Calculated properties

According to DFT-r2SCAN, Ti3GaC2 MAX phase has a resistivity at 300 K (a) of 14 μΩ cm and a resistivity at 300 K (c) of 72 μΩ cm.
At the r2SCAN+U level, CaW2O6 (C2/m) (remark: without LO-TO splitting) shows a top optical phonon of 764 cm-1.
At the r2SCAN+U level, CaMnGe2O6 (C2/c) (temperature: 600 K) shows a lattice thermal conductivity (a) of 2.4 W/(m K), a lattice thermal conductivity (b) of 1.9 W/(m K) and a lattice thermal conductivity (c) of 3.3 W/(m K).
At the r2SCAN+rVV10 level, Nb(S2)(P2S6) (Cmce) (temperature: 300 K) shows a median free path (heat carriers) of 28 nm, a median speed (heat carriers) of 2.4 km/s and a median lifetime (heat carriers) of 11 ps.
At the r2SCAN with spin–orbit coupling level, conduction electrons in Sn2O3 (R-3) shows a Seebeck coefficient at 600 K (doping 1e+18 per cm³) of -763 μV/K, a Seebeck coefficient at 600 K (doping 1e+19 per cm³) of -565 μV/K, a Seebeck coefficient at 600 K (doping 1e+20 per cm³) of -367 μV/K and a Seebeck coefficient at 600 K (doping 1e+21 per cm³) of -171 μV/K.
According to r2SCAN with spin–orbit coupling, Hf2N2S (P-3m1) has a undoped conductivity over relaxation time (a, 600 K) of 3.8e-05 ×10¹⁸ per Ω m s, a undoped conductivity over relaxation time (a, 900 K) of 0.0034 ×10¹⁸ per Ω m s, a undoped conductivity over relaxation time (c, 600 K) of 3.5e-05 ×10¹⁸ per Ω m s and a undoped conductivity over relaxation time (c, 900 K) of 0.0030 ×10¹⁸ per Ω m s.
At the DFT-r2SCAN level, BeSnAsP (Cc) shows a rms displacement along one axis at 0 K (Be) of 0.068 Å, a rms displacement along one axis at 0 K (Sn) of 0.037 Å, a rms displacement along one axis at 0 K (As) of 0.040 Å and a rms displacement along one axis at 0 K (P) of 0.048 Å.
According to r2SCAN with spin–orbit coupling, holes in CaCdPb (P-62m) (remark: The undoped crystal's own electrons and holes change the coefficient by 10 μV/K or more up to 10²⁰ per cm³ at 300 K, up to 10²¹ at 600 K and up to 10²¹ at 900 K, and the second set's often at heavier doping and lower temperature too. Those values, of which some even have their sign reversed, hang on the overlap, and on giving electrons and holes the same relaxation time. r2SCAN can close a real gap. HSE06 gives these bands no gap) has a Seebeck coefficient at 900 K (doping 1e+18 per cm³) of -59 μV/K, a Seebeck coefficient at 900 K (doping 1e+19 per cm³) of -59 μV/K, a Seebeck coefficient at 900 K (doping 1e+20 per cm³) of -60 μV/K and a Seebeck coefficient at 900 K (doping 1e+21 per cm³) of -27 μV/K.
According to DFT-r2SCAN, Al3CrS6 (R3) (temperature: 300 K) has a cubic forces at classical thermal displacements percent of harmonic of 15, a four phonon percent of heat carrying phonons scattering of 3 and a tunnelling percent of conductivity of 5.
According to DFT-r2SCAN, SrNi2P2 (I4/mmm) has a phonon energy below which half of the resistivity at 77 K lies of 13 meV.
According to DFT-r2SCAN, ZnCO3 (Pnma) has a rms displacement at 298 K (O, a) of 0.101 Å, a rms displacement at 298 K (O, b) of 0.086 Å and a rms displacement at 298 K (O, c) of 0.090 Å.
At the DFT-r2SCAN level, SrZn2O3 (Immm) (at 300 K) shows a frequency below which heat is carried in 100 nm grains (50%) of 93 cm-1 and a frequency below which heat is carried in 100 nm grains (90%) of 295 cm-1.